First-principles data

Within DFT-PBEsol, NbVLi2O6 (space group R-3) (remark: doubtful) is found to have a directionally averaged hole effective mass (harmonic mean) of 0.835 m_e.
Within vdW-DF-C09, Ga8TeSe7 (space group P3m1) (+0.5% uniaxial strain parallel to [11-20]) is found to have a calculated band gap of 0.49 eV.